1. the product complex of the gas-phase reaction Hf(N(CH3)2)3Cp + Si(OH)(NH2)3 → Hf(OSi(NH2)3)(N(CH3)2)3 + CpH, singlet; second reactant: a molecular model of a silanol on nitride; surface modeled: silicon nitride: ωB97X-D3(BJ) entropy relative to the separated reactants at 298 K and 1 bar -187.1 J/(mol K), d(Hf–N) of the additional bond between the reactants 2.45 angstrom, Mayer bond order (MBO) of the additional Hf–N bond linking the reactants 0.36, Hirshfeld fragment charge (first reactant) 0.10 e